r²SCAN+rVV10 predicts that carborundum [P-6m2, #187] (under an applied pressure of 3 GPa) has a volume change of -7.630 %.
r2SCAN meta-GGA gives Al3As2Sb [P3m1, #156] (under an applied pressure of 1 GPa) a volume change of -1.430 %.
HSE06 hybrid DFT predicts that CdIn2SiN4 [I-42m] (at 5 GPa) has a volume change of -2.813 %.
r2SCAN meta-GGA predicts that hafnium zirconate [P-4m2, #115] (under an applied pressure of 10 GPa) has a volume change of -4.498 %.
HSE06+D3 gives H4SnNCl3 [R3] (at 4.5 GPa) a volume change of -18.67 %.
r2SCAN meta-GGA predicts that ZnMgO2 [P4/mmm, #123] (under an applied pressure of 10 GPa) has a volume change of -4.895 %.
HSE06+D3 gives MoCl6 [P-31m, #162] (under an applied pressure of 1.5 GPa) a volume change of -12.45 %.
r2SCAN meta-GGA gives ScMgNO [P4/mmm, #123] (under an applied pressure of 10 GPa) a volume change of -4.679 %.
r2SCAN meta-GGA predicts that InGaB2N4 [I-42m] (at 4.5 GPa) has a volume change of -1.779 %.
r2SCAN meta-GGA predicts that Cd2OS [P3m1] (at 1.5 GPa) has a volume change of -1.887 %.
r2SCAN meta-GGA predicts that InAl2BN4 [P-42m] (at 7.5 GPa) has a volume change of -3.200 %.
r2SCAN meta-GGA predicts that Al2InScN4 [P-4m2, #115] (under an applied pressure of 7.5 GPa) has a volume change of -3.907 %.
r2SCAN meta-GGA predicts that AlB2N3 [I-4m2] (at 4.5 GPa) has a volume change of -1.407 %.
r2SCAN meta-GGA predicts that kesterite copper zinc tin selenide (under an applied pressure of 6 GPa) has a volume change of -7.450 %.
HSE06 hybrid DFT gives AgTaCl6 [R-3] (at 1.5 GPa) a volume change of -8.660 %.
r²SCAN+D3(BJ) gives F [I4/m] (at 2 GPa) (remark: doubtful) a volume change of -16.96 %.